Calculated properties

At the a collision-limit estimate on CCSD(T)//PBE0-D3(BJ) level, the gas-phase reaction W(iBu)Cl5 → WCl5 + iBu (remark: not checked against measurements; spin-orbit coupling is treated only roughly) shows an upper-limit estimate of log10(k_∞ / s⁻¹) at T = 200 °C of 8.9, an upper-limit estimate of log10(k_∞ / s⁻¹) at T = 300 °C of 10.9 and an upper-limit estimate of log10(k_∞ / s⁻¹) at T = 400 °C of 12.3.
According to r²SCAN-D4//ωB97X-D3(BJ), the gas-phase dissociation TaCl4(dmae) → TaCl3(dmae) + Cl (dmae: 2-dimethylaminoethoxo) (remark: not checked against measurements) has a bond dissociation energy (BDE) at 0 K of 4.10 eV.
According to ωB97M-V/SMD//B3LYP-D4, Ta–O bond cleavage in TaO(OH)2-OTaO(OH)2 (Ta2O5 cluster model) by acetic acid in aqueous solution (3 further explicit waters, etchant at 1 mol/L, a path on which the metal first binds the new group) (remark: this method missed its lab check; the metal has fewer neighbors than in many solids, so may react far more easily than its film; the metal may hold too few waters; ωB97M-V's barriers on metals are below measured ones; forms with a further bridge, which can be much lower, were left out) has a gas-phase electronic term ΔE‡_gas of the Gibbs energy of activation at 25 °C of 50.8 kJ mol⁻¹, a continuum solvation component of the Gibbs free energy barrier at 25 °C of 23.1 kJ mol⁻¹, a contribution of the zero-point energy change to the free energy of activation at 25 °C of 0.0 kJ mol⁻¹, a thermal enthalpy part of the Gibbs energy barrier at 25 °C of -3.2 kJ mol⁻¹ and an entropy correction (-TΔS) to the Gibbs activation energy at 25 °C of 6.1 kJ mol⁻¹.
At the ωB97M-V/C-PCM//B3LYP-D4 level, the aqueous cleavage of the Ga-O bond of Ga(OH)2(H2O)-OZn(OH)(H2O)2 (a cluster model of an oxide of In, Ga, Zn or Sn, such as IGZO or ITO) by acid hydrolysis with H3O⁺ (3 further explicit waters, etchant at 1 mol/L, hydrolysis) (remark: this method missed its lab check; the metal has fewer neighbors than in many solids, so may react far more easily than its film; the metal may hold too few waters; ωB97M-V's barriers on metals are below measured ones; forms with a further bridge, which can be much lower, were left out) shows a Gibbs free energy barrier at 25 °C (largest rise from the reactants or any preceding minimum) of 76.1 kJ mol⁻¹ and a log10(k_Eyring/s⁻¹) per bond at 25 °C with 1 mol/L etchant of -0.5.
According to ωB97M-V without VV10//ωB97X-D3(BJ), gaseous C2F5CH2OH (name: 2,2,3,3,3-pentafluoro-1-propanol) has a dipole moment μ of 1.85 D and an average static electronic dipole polarizability of 7.09 Å³.
At the CCSD(T)//PBE0-D3(BJ) level, the gas-phase reaction AlMe3(NH3) → AlMe3 + NH3 shows a bond dissociation enthalpy (BDE) at 298 K of 98.1 kJ mol⁻¹.
According to RPBE on rescaled r²SCAN geometries, an isolated [100] nanowire with a diameter of 0.56 nm, made of AlNi [Pm-3m] (6 atoms per repeat, as Al3Ni3) (remark: functionals differ widely on its moments; its moments gain little, and may vanish with more k-points) has a density of states at the Fermi level of 0.918 states/(eV atom).
According to PBEsol on r²SCAN+rVV10 geometries, the perovskite phase of LaLuO3 ((001) film at -3% biaxial strain, space group P21/m, pseudocubic axes a ≤ b) (remark: not checked against measurements) has an average oxygen Born charge along a of -2.73 e, an average Z*_bb(O) of -2.55 e and a mean Z*_cc(O) of -2.72 e.
According to r2SCAN meta-GGA, Zr impurity at the Σ7 (21-30)[0001] symmetric tilt grain boundary in hexagonal close-packed Ru (most stable site, one solute atom per 0.61 nm²) has a d_min(Zr-Ru) at the Zr solute of 2.73 Å, a net atomic charge of the Zr solute (Bader) of 1.68 e, a Hirshfeld magnetic moment on the Zr solute atom of 0.00 Bohr magnetons and a Voronoi volume V_V of solute Zr of 17.7 Å³.
At the r²SCAN + T-matrix and Boltzmann transport level, Sb_In in zinc-blende InP [F-43m] (neutral, 1e20 defects/cm³) (remark: this method missed its lab check) shows a mode-averaged phonon-defect scattering rate at 0.5 THz with only the interatomic force constants (IFCs) perturbed of 1.3 ns⁻¹, a mode-averaged phonon-defect scattering rate at 1 THz with only the interatomic force constants (IFCs) perturbed of 70 ns⁻¹, a mode-averaged phonon-defect scattering rate at 1.5 THz with only the interatomic force constants (IFCs) perturbed of 160 ns⁻¹, a mode-averaged phonon-defect scattering rate at 2 THz with only the interatomic force constants (IFCs) perturbed of 53 ns⁻¹ and a mode-averaged phonon-defect scattering rate at 3 THz with only the interatomic force constants (IFCs) perturbed of 23 ns⁻¹.
According to HISS, low-density amorphous InGaZnO4 (mass density 5.53 g/cm³) containing an O_i defect (at a site where it rests at charge 0 as a peroxide ion, with O bonded to Zn at 1.96 Å, In at 2.13 Å, and O bonded to In at 2.18 Å, In at 2.24 Å, In at 2.33 Å, Fermi level at the conduction band minimum, against ½O2) (remark: a learned potential made the glass; not checked against measurements, and a related check on crystals missed; one site in one model; includes a lasting rearrangement of the glass) has an E_f (q = -2) of -1.57 eV.
According to HSE06 hybrid DFT, a nearest-neighbor C_i–Sn_Si pair in diamond cubic Si (charge -1, spin 1/2, about Cs symmetry, nucleus: Si with 1 C at 1.76 Å and 2 Si at 2.29 Å, with the most spin) (remark: probably depends on the cell's size; the isotropic part lacks core polarization) has an isotropic ²⁹Si hyperfine parameter A_iso of -146 MHz and an anisotropic ²⁹Si hyperfine constant b (A∥ = a + 2b) of -35.9 MHz.
According to transition-state theory on rev-vdW-DF2//r²SCAN+rVV10, MoCl5 adsorbed on a full inhibitor layer of aniline (bound by aniline → C6H6N* + H*; 1.7 per nm²), less one molecule per cell, on bare amorphous HfO2 (1.19 nm² cell, gas at 10 Pa) (remark: not checked against measurements; one patch of a glass that a learned potential made; the reference layer relaxed to a lower form; with estimated vibrations) has a log10 θ_eq of the intact molecule at 400 °C, neglecting reactions of 0.0.
At the DFT-LDA level, wurtzite Al0.67Sc0.33N doped with 16.7% Ga on the cation sites ((0001) film at -1% biaxial strain, one quasi-random Al24Sc16Ga8N48 cell, uniform polarization reversal through the layered hexagonal structure) shows a P_s = ΔP/2 along the c axis of 119.4 μC cm⁻².
At the transition-state theory on RPBE//r²SCAN+rVV10 level, the reaction H* + H* → H2(g) (recombinative desorption) at the two atoms of one dimer (Ge-H and Ge-H) on H-terminated Si0.5Ge0.5(001)-(2×1) at the in-plane lattice parameter of Si (−2.0% strain) (2.36 nm² cell) (remark: r2SCAN+rVV10 missed its lab check on barriers; a higher saddle may lie on the way; one random arrangement of the alloy; other bonds change too; the surface rearranged as it relaxed) shows a log₁₀ of the first-order rate constant for barrier crossing at 400 °C, in s⁻¹ of -0.8, a log₁₀ of the first-order rate constant for barrier crossing at 600 °C, in s⁻¹ of 2.5, a log₁₀ of the first-order rate constant for barrier crossing at 800 °C, in s⁻¹ of 4.6 and a log₁₀ of the first-order rate constant for barrier crossing at 1000 °C, in s⁻¹ of 6.1.
At the r²SCAN+rVV10//rev-vdW-DF2 level, Mo(CH3NCH2)(N(CH3)2) adsorbed on Mo(110) (remark: the same calculation in rev-vdW-DF2 missed its lab check) shows a formation energy referenced to solid Mo and gas-phase CH4, NH3 and H2 of 2.00 eV.
According to transition-state theory on rev-vdW-DF2//r²SCAN+rVV10, the reaction O-H* + SiMe3Cl → O-SiMe3* + HCl (first ligand exchange) on amorphous SiO2 with 4.1 OH per nm² (1.45 nm² cell) (remark: r2SCAN+rVV10 missed its lab check on barriers; one patch of a glass that a learned potential made; the reference surface relaxed to a lower form) has a log k (base 10, s⁻¹) referenced to the adsorbed state, T = 300 °C of 0.0 and a log k (base 10, s⁻¹) referenced to the adsorbed state, T = 400 °C of 1.7.
At the ωB97M-V//ωB97X-D3(BJ) level, the gas-phase dissociation MgCp2⁺ → MgCp⁺ + Cp (remark: not checked against measurements) shows an E_diss at 0 K of 1.97 eV.
At the scalar-relativistic r²SCAN level, the Mg + Al system (two neutral atoms in free space) (lowest electronic state found, classical scattering by the repulsive part of the potential, Al striking Mg at rest, by laboratory energy) (remark: not checked against measurements) shows a nuclear stopping cross section at 211 eV of 258 eV Å², a nuclear stopping cross section at 633 eV of 428 eV Å², a nuclear stopping cross section at 2110 eV of 598 eV Å² and a nuclear stopping cross section at 6330 eV of 709 eV Å².
At the LAK level, PtY2 [Pnma] (r2SCAN structure, axes b < a < c) shows a (ρ₀λ)_a, constant mean free path of 38.3 ×10⁻¹⁶ Ω m², a product of bulk resistivity and electron mean free path for current along b, with constant mean free path of 15.1 ×10⁻¹⁶ Ω m², a ρ₀λ product along c (constant mean free path approximation) of 23.1 ×10⁻¹⁶ Ω m² and a constant-mean-free-path ρλ (harmonic mean over the three principal axes) of 22.1 ×10⁻¹⁶ Ω m².
At the PBE0-D3(BJ)//ωB97X-D3(BJ) (ωB97X-V for some structures) level, gas-phase SiH4 activation by Ru(C6H6) through oxidative addition to yield RuH(C6H6)(SiH3) (remark: the same calculation in ωB97M-V missed its lab check on transition metals' reaction enthalpies) shows a ΔH_rxn at 298 K of -174.1 kJ mol⁻¹.
According to r2SCAN meta-GGA, an O atom (neighbours In at 2.13 Å (which has 4 O), In at 2.14 Å (5 O), In at 2.20 Å (6 O), In at 2.23 Å (6 O); 3.53 Å from the defect) at an O vacancy holding one H (charge 0; as H on metal; the missing O was bonded to 2 In and 1 Zn; nearest metals In at 2.0 Å, In at 2.0 Å, Zn at 3.0 Å, Zn at 3.3 Å and In at 3.7 Å) in indium zinc oxide (amorphous, 2 In per 1 Zn) (remark: a learned potential made the glass; it may ionize in a larger cell; this form is never the stable one in HSE06) has a s-channel spin population in the atom's projector augmented-wave sphere of 0.005 electrons and a p contribution to the atom's net spin in its projector augmented-wave (PAW) sphere of 0.051 electrons.
At the a collision-limit estimate on PBE0-D3(BJ) with Lindemann falloff level, the gas-phase reaction TaCp(CO)4 → TaCp(CO)3 + CO (remark: not checked against measurements; a ground state's spin is unsure; the products need a change of spin) shows a log10 of an upper bound on the rate constant in s⁻¹ at 300 °C, in 100 Pa of N2 of -1.2.
At the DFT-LDA level, rutile-structured TiO2 ((110) film strained 25% of the way to the lattice of WO2, space group Imma) (remark: not checked against measurements) shows a calculated E_gap of 1.88 eV.
According to r²SCAN+rVV10 with PBEsol's Born charges and ε∞, anatase TiO2 with 1 Sc for Ti and 1 V for Ti in 8 formula units (lowest arrangement found, stress-free, space group P-42m, the ideal anatase cell's axes a ≤ b, single domain at 0 K and fixed strain) (remark: this method missed its lab check) has an effective k value along b over ±1 MV/cm of 57.8, a field-induced polarization along b at 1 MV/cm of 5.03 μC cm⁻² and an ESD at 1 MV/cm along b of 2.50 J/cm³.
At the ωB97M-V//ωB97X-D3(BJ) level, the gas-phase dissociation Rh(thd)(CO)⁺ → Rh(CO) + thd⁺ (rearranged) (thd: 2,2,6,6-tetramethyl-3,5-heptanedionato) (remark: not checked against measurements) shows an E_diss at 0 K of 2.14 eV.
At the r²SCAN+rVV10 level, the reaction B-O + HCl → B-Cl + H-O of one molecule with one B-O bond in borophosphosilicate glass (Si28B6P4O75, B:P:Si = 3:2:14) (at one 1.37 Å bond picked for a low transition state, with the attacked B bonded to 3 O, and the leaving O to 1 B and 1 Si at an angle of 127° to the bond) (remark: this method missed its lab check on reaction energies; the glass is a bond-switching model; the attacked bond doesn't fully break) shows a ΔG of reaction at 25 °C, 1 bar per gas of 0.60 eV, a ΔG of reaction at 400 °C, 1 bar per gas of 1.18 eV and a ΔG of reaction at 900 °C, 1 bar per gas of 1.93 eV.
According to r²SCAN+rVV10 with HSE06 band edges, Te_Sb in GaSb-I (in the growth that favours it most, with chemical potentials relative to the elements of -0.83 eV for Te and -0.42 eV for Sb) (remark: an unsure finite-size correction; not checked against measurements) has a formation energy at the VBM for charge state +1 of 0.05 eV and a formation energy ΔE_f with the Fermi level at the center of the bandgap of 0.49 eV.
According to ωB97X-D3(BJ), gaseous Fe(CO)5⁻ (doublet, anion of: pentacarbonyliron) has a distance from the Fe centre to the nearest ligand C atom of 1.772 Å, a center-to-ligand d_max(Fe–C) of 2.136 Å, a min ∠C-Fe-C of 84 ° and a widest angle at iron between two Fe–C bonds of 176 °.
At the HSE06 hybrid DFT level, O_i in HfO4Zr [Pc] (polar orthorhombic phase, Hf and Zr in alternate (001) planes, charge +1, spin 1/2, about C1 symmetry, nucleus: O with 2 Zr at 2.13 to 2.32 Å and 2 Hf at 2.15 to 2.23 Å, 2.57 Å from the atom with the most spin) (remark: this charge is never the stable one) shows a l = 1 component of the spin population in the atom's PAW sphere of 0.012 electrons.
At the r2SCAN meta-GGA level, the recoil ejection of Cl from the surface of initially bare TiN(100), then modified (N replaced by 3 Cl: 1.4 per nm²) (kick along the outward normal to the Cl atom, which has 1 Cl-Ti bond to the surface and is outermost, 0.71 nm² cell at 0 K) shows a bond length d_Cl–Ti to the substrate before the impulse of 2.30 Å, a pre-kick Bader charge of the kicked Cl of -0.64 e and a mean Bader charge on the bonded Ti neighbors before the kick of 1.89 e.
At the TASK on r²SCAN geometries level, SiGe (F-43m) with P replacing 3.7% of the Si atoms (8.7×10²⁰ cm⁻³) (ordered alloy, periodic array of neutral dopants, at the undoped r2SCAN lattice, no spin-orbit coupling) (remark: the same calculation in HSE06 missed its lab check) shows a calculated ΔE_g (undoped host, same electron density, jellium background) of -0.029 eV, a m*_opt (undoped host + jellium, same electron concentration) of 0.359 mₑ and an unscreened plasma energy ħω_p of the undoped host at the same electron density in jellium of 1.82 eV.